Computed values

r²SCAN+rVV10 gives the (001) face of ZrCoGe in Pnma (10.7 Å thin film) a density of states within about 0.2 eV of the Fermi energy of 0.844 states/eV per atom.

DFT-PBEsol predicts that the (110) surface of CaPtZn3 in Cmcm (5.1 Å film) (remark: doubtful) has a density of states within about 0.2 eV of the Fermi energy of 0.446 states/eV per atom.

DFT-PBEsol gives TaPtZn<sub>2</sub> in P4mm a density of states within about 0.2 eV of the Fermi energy of 0.320 states/eV per atom, an average Fermi velocity of 5.521 10⁵ m/s, a VRH shear modulus G of 76.74 GPa, a polycrystalline Young's modulus (Hill) of 199.5 GPa, an elastic constant C<sub>11</sub> of 293.7 GPa and an elastic constant C<sub>12</sub> of 93.39 GPa.

optB88-vdW predicts that the (010) face of TaNb<sub>3</sub>Mo in P-1 (10.3 Å thin film) has a density of states within about 0.2 eV of the Fermi energy of 1.065 states/eV per atom.

DFT (r2SCAN) predicts that a (10-10) thin film of Zr<sub>3</sub>RhCo<sub>2</sub>Ga<sub>3</sub> (about 12 Å thick, orientation given in the ordered crystal's axes, with manganese in place of the outermost cobalt) (remark: doubtful: the cells may be in different spin or electronic states, so their differences needn't come from the stated change) has a density of states within about 0.2 eV of the Fermi energy of 0.576 states/eV per atom.

DFT (r2SCAN) predicts that the (100) face of MoIr<sub>5</sub> in C2/m (12.2 Å thin film) has a density of states within about 0.2 eV of the Fermi energy of 0.944 states/eV per atom.

hybrid DFT (HSE06) predicts that the (110) face of Ba<sub>2</sub>AuCu in Fm-3m (8.2 Å thin film) (remark: doubtful) has a density of states within about 0.2 eV of the Fermi energy of 0.739 states/eV per atom.

hybrid DFT (HSE06) predicts that a (10-10) thin film of SrAl (~12 Å thick, outermost Al replaced by In) has a density of states within about 0.2 eV of the Fermi energy of 0.785 states/eV per atom.